[the RPA on a reaction (on r2SCAN's orbitals, with some energies from r2SCAN+rVV10)] niobium sulfide (Nb₃S₄) [R-3, No. 148], reaction: anode_Li (remark: from its rivals): RPA average voltage vs. Li down to 0.05 V = 1.24 V
[r²SCAN] ScMn3Si [Pm]: total magnetic moment per atom = 0.08 μB/atom
[r2SCAN+U] CaCu5O6 [P42/mmc]: average volume per atom = 10.9 Å^3/atom
[r²SCAN] lithium gallium aluminum germanide (Li₄Ga₃AlGe₄) [P6₃mc, No. 186]: total magnetic moment per atom = 0.00 μB/atom